amorphous InGaZnO4 (cooled at 270 K/ps), Ga atom (with a share of the trapped electrons; neighbours O at 1.89, 1.92, 2.09 and 2.28 Å; nearest metal In at 3.01 Å; 1.72 Å from the defect) at an O vacancy (charge 0; the missing O was bonded to 2 In and 1 Ga; nearest metals Ga at 1.7 Å, In at 2.0 Å, In at 2.5 Å, Zn at 2.9 Å and In at 3.0 Å) | DFT (r2SCAN) (remark: a learned potential made the glass) | Δn$_s$ in the atomic sphere relative to the same atom without the defect 0.09